First-principles data

With DFT-r2SCAN, we obtain for interstitial Ni at the As core of the perfect 60° dislocation in GaAs (F-43m) (Burgers vector 1/2⟨110⟩, line along ⟨110⟩, glide plane (111), core structure: glide set, with a 5/7 ring and a single period, one defect per 16.0 Å of line) a distance from Ni to its nearest atom (in the bulk, charge 0) of 2.39 Å, a Löwdin charge of Ni (in the bulk, charge 0) of 0.48 e and a relaxation volume (in the bulk, charge 0) of 7.4 Å³.

With DFT-r2SCAN, we obtain for an interstitial Ni atom in low-density a-SiO₂ (charge state +2, ground-state site in each structural model, averaged over models) (remark: this method missed its lab check; the glass is a bond-switching model) a distance from Ni to its nearest atom of 1.98 Å.

Calculations on Ni on In's site at the perfect screw dislocation in cubic InP (F4̄3m) (Burgers vector 1/2⟨110⟩, line along ⟨110⟩, core structure: glide set, reconstructed with a double period, one defect per 16.7 Å of line) with DFT-r2SCAN yield a distance from Ni to its nearest atom (at the core, charge 0) of 2.19 Å, a Löwdin charge of Ni (at the core, charge 0) of 0.57 e, a Hirshfeld moment of Ni (at the core, charge 0) of 0.68 μB, a distance of its best site from the core's centre (charge 0) of 1.9 Å and an excess Voronoi volume of its best site in the clean core (charge 0) of 10.8 %.